{"formula": "diamond-cubic Ge(1 1 0)", "case": "H-capped slab of thickness 8.0 Å", "xc": "DFT (PBE)", "surface energy relative to the bulk and H2 molecules [J/m²]": 0.247}
{"formula": "SiGe(1 0 0)", "sg": "Pmma", "case": "H-capped slab of thickness 5.9 Å", "xc": "PET-OMAD-S (machine-learned potential)", "surface energy relative to the bulk and H2 molecules [J/m²]": 0.219}
{"formula": "4H-SiC", "sg": "P63mc", "case": "(10-10) surface, 5.3 Å film, hydrogen-capped", "xc": "DFT (PBEsol)", "surface energy relative to the bulk and H2 molecules [J/m²]": -0.006}
{"formula": "diamond cubic Si", "sg": "Fd-3m", "case": "(111) surface, 6.3 Å film, hydrogen-capped", "xc": "RPBE", "remark": "doubtful: it includes the strain energy of another functional's geometry", "surface energy relative to the bulk and H2 molecules [J/m²]": 0.092}